First-principles data

vdW-DF2 run on BaSrIrMg [R3m, No. 160], -2.4% biaxial strain in the (0001) plane (remark: doubtful) finished: mean Fermi velocity = 3.618 10⁵ m/s